Simulation summary

Task: estimate the BLYP result for a (110)-oriented surface of CoTi2 (space group #139) (10.4 Å film).
Answer: magnetic moment per atom 0.03 μ_B/atom

Q: What does TM give for the (100) surface of ScMnPt2 (space group I4/mmm) (6.1 Å film)?
A: The magnetic moment per atom is 1.08 μ_B/atom.

Q: What does HSE06 give for a (010)-oriented surface of MnRh3Sc2 (space group #65) (19.7 Å film)?
A: The magnetic moment per atom is 0.79 μ_B/atom.

Task: estimate the r2SCAN result for the (001) surface of rutile VO2 (space group P42/mnm) (5.6 Å film).
Answer: magnetic moment per atom 0.33 μ_B/atom

Task: estimate the PBEsol result for a (11-20)-oriented surface of InNiO3 (space group #161) (7.8 Å film).
Answer: magnetic moment per atom 0.20 μ_B/atom

Task: estimate the PBEsol result for a (11-20)-oriented surface of Hg2U (space group #191) (12.7 Å film).
Answer: magnetic moment per atom 1.05 μ_B/atom

Q: What does r2SCAN give for Au5Mo (space group #38)?
A: The magnetic moment per atom is 0.19 μ_B/atom.

Task: estimate the HSE06 result for a (010)-oriented surface of FeNb2O6 (space group #12) (7.5 Å film).
Answer: magnetic moment per atom 0.44 μ_B/atom

Q: What does AM05 give for a (0001)-oriented surface of O3ScV (space group #148) (9.3 Å film)?
A: The magnetic moment per atom is 0.40 μ_B/atom.

Task: estimate the r2SCAN result for a film with its surfaces parallel to the (110) planes of CuInMgTi (about 11 Å thick, with Ga for the outermost In).
Answer: magnetic moment per atom 0.26 μ_B/atom

Task: estimate the WC result for a (110)-oriented surface of GeMn2Ta (space group #225) (6.2 Å film).
Answer: magnetic moment per atom 1.23 μ_B/atom

Q: What does SOGGA give for AlCuF6 (space group #148)?
A: The magnetic moment per atom is 0.25 μ_B/atom.

Task: estimate the r2SCAN result for a (110)-oriented surface of Ni4Pt (space group #87) (4.0 Å film).
Answer: magnetic moment per atom 0.76 μ_B/atom

Q: What does r2SCAN give for a (110)-oriented surface of Fe4RuZr5 (space group #123) (6.7 Å film)?
A: The magnetic moment per atom is 0.53 μ_B/atom.

Task: estimate the HSE06 result for NaFeF3 (space group Pnma).
Answer: magnetic moment per atom 0.80 μ_B/atom

Q: What does PBEsol give for a (100)-oriented surface of SSbU (space group #129) (4.0 Å film)?
A: The magnetic moment per atom is 0.99 μ_B/atom.